Compound; Symmetry; System; Method; Remark; Result
Sn3Pt2S10; P-3m1; neutral Sn self-interstitial, 45-atom simulation cell, with respect to the elemental phases; vdW-DF; doubtful: it includes the strain energy of another functional's geometry; formation energy 1.7 eV
ZrTaCr2O8; Cmmm; neutral Cr monovacancy, supercell of 24 atoms; DFT-r2SCAN; -; "density of states within about 0.4 eV of the Fermi level 0.207 states/eV per atom; spin polarisation near the Fermi level 99.62 %; net spin moment of the cell 4 μB; largest spin moment on one atom 2.133 μB"
MnAl4; I4/m; (110) surface plane, 4.4 Å thin film; DFT (LDA); -; "density of states within about 0.2 eV of the Fermi level 0.541 states/eV per atom; spin polarisation near the Fermi level -13.35 %; largest spin moment on one atom 2.018 μB"
VSn; I4/mmm; (001) surface plane, 7.4 Å thin film; DFT-r2SCAN; -; surface energy 0.7 J/m²
V8CdIr7; C2/m; dopants on mutually distant sites; DFT-r2SCAN; doubtful: the cell, or its vacuum, may be too small for this result; interaction energy of the pair (negative for attraction) 0.350 eV
FeAuZn; P4/nmm; Ni atom occupying a Fe lattice site, substituted fraction x = 1/8; AM05; -; "density of states within about 0.4 eV of the Fermi level 0.582 states/eV per atom; spin polarisation near the Fermi level -33.58 %; net spin moment of the cell 16.5 μB; largest spin moment on one atom 2.397 μB"
HfTa2VC3; R3m; neutral Ta monovacancy (site 1 of 2), supercell of 28 atoms; DFT-r2SCAN; -; density of states within about 0.4 eV of the Fermi level 0.443 states/eV per atom
Ni2B; Pnma; (001) surface plane, 9.3 Å thin film; DFT-r2SCAN; -; surface energy 2.3 J/m²
Na3Ag2AuC6; C2/m; -; DFT-PBEsol; -; static dielectric constant 7
NiCuSn2; Pmma; Li atom occupying a Ni lattice site, substituted fraction x = 1/8; DFT-r2SCAN; -; "lattice constant a 5.053 Å; lattice constant b 4.046 Å; lattice constant c 7.040 Å; mean distance from the doped site to its 9 nearest neighbours 2.668 Å; change in volume per atom -0.041 %"
LaSnBi2; P4/mmm; -; DFT-r2SCAN; -; "lattice constant a 5.045 Å; lattice constant c 4.760 Å"
Pd3S; Cmcm; P atom occupying a S lattice site, 25% P substitution; DFT-PBEsol; -; density of states within about 0.4 eV of the Fermi level 0.594 states/eV per atom
Zn2GeSiN4; I-42m; neutral Si vacancy, 40-atom cell; LMBJ; -; "calculated widest gap near the Fermi level 1.932 eV; calculated gap between filled and empty levels 1.932 eV"
Ti2ZrMoTe8; P2/m; sheet, 1 layer; DFT-r2SCAN; "not the ground state; doubtful: it includes the strain energy of another functional's geometry"; formation energy -0.7 eV per atom
Mg6W3O14N; Cm; middle pair; vdW-DF2; doubtful: it includes the strain energy of another functional's geometry; interaction energy of the pair (negative for attraction) -0.563 eV
CuAgZnSiSe2Te2; C2; -; DFT-HSE06; -; formation energy -0.4 eV per atom
Hf2Se3Te; Pm; two-dimensional crystal, 1 ML; HSE06+D3; -; calculated smallest direct gap 0.727 eV
tetragonal KNbO3; -; Mo atom occupying a Nb lattice site, substituted fraction x = 1/6; DFT-HSE06; -; "calculated widest gap near the Fermi level 2.467 eV; calculated gap between filled and empty levels 0.000 eV"
MgSn3O4; C2/m; two-dimensional crystal, 1 ML; DFT-r2SCAN; -; ionization energy 5.3 eV
CsRbK2Ca4Sb4; I4mm; -; DFT-HSE06; -; "density 3.177 g/cm³; mean distance to the nearest neighbour 3.347 Å; lattice constant a 7.618 Å; lattice constant c 17.00 Å; mean distance from Rb to its nearest neighbour 3.705 Å; mean distance from Cs to its nearest neighbour 3.732 Å"
FeAl6; Cmcm; -; PBEsol+SOC; -; density of states within about 0.4 eV of the Fermi level 0.327 states/eV per atom
Cu2C2N2SeS; Pm; -; DFT-HSE06; -; "lattice constant a 5.996 Å; lattice constant b 3.997 Å; lattice constant c 6.934 Å; density 3.140 g/cm³; mean distance to the nearest neighbour 1.496 Å; mean distance from Se to its nearest neighbour 1.818 Å"
Ni2CuSb; -; (110) film, about 10 Å thick, with Au for the outermost Cu; MS-PBEl; -; work function 4.7 eV
AcOH; F-43m; (110) surface, 6.2 Å film; SCAN; -; electron affinity 0.8 eV